Simulation summary

At the HSE06 level, YCuO$_3$ in Pbcm shows a calculated band-gap energy of 2.5 eV.

At the r2SCAN level, ZrAgAuZn in F$\bar{4}$3m shows an interband ε$_2$ averaged over 800–2500 nm of 30.